With DFT-HSE06, we obtain for La at the Ca position (La_{Ca}) (6-fold site) in Ca4PdO6 (#167) (site fraction 1/16) (remark: doubtful: it includes the strain energy of another functional's geometry) a substitution energy E_sub of -0.01 eV.